First-principles data

crystal	space group	case	method	result	measured
cubic Cs2MoNaF6	No. 225	-2.4% isotropic strain within the (111) plane	GGA-PBEsol	net spin moment 0.30 μB per atom	-
rhombohedral HgSnBi2	No. 160	-	GGA-PBE	average volume per atom 40.1 Å^3/atom	-
orthorhombic TiSiO4	No. 65	-	GGA-PBEsol	bulk modulus K 257 GPa	-
orthorhombic Ti3W3Zn4	No. 38	-	GGA-PBE	N(E) within ~0.2 eV of E_F 0.927 states/eV per atom	-
hexagonal ScAuSi	No. 187	-1.5% isotropic strain within the (0001) plane	AM05	energy relative to the unstrained structure 7.939 meV per atom; average in-plane normal stress (+ tensile, − compressive) -5.003 GPa	-
rhombohedral Nb2Ru3	No. 166	in the Mo2Ru3 lattice	GGA-PBE	theoretical band gap 0.00 eV	unstrained Nb2Ru3 (phase not stated): band gap 0 eV (a metal, no gap)
rhombohedral Sn2SiC	No. 160	-	DFT-LDA	N(E) within ~0.2 eV of E_F 0.389 states/eV per atom; average band velocity magnitude at E_F 7.601 10⁵ m/s	-
MoVN2	Pmm2	-	GGA-PBEsol	N(E) within ~0.2 eV of E_F 0.460 states/eV per atom; average band velocity magnitude at E_F 3.880 10⁵ m/s	-